According to MACE-MPA-0 (machine-learned potential), Cu2In2HfSnO8 (space group Imm2) (remark: doubtful: the cell and its end members may not have kept one structure) has a CuInSnO4–CuInHfO4 mixing energy (Imma endmembers as reference) of 55.08 meV/atom.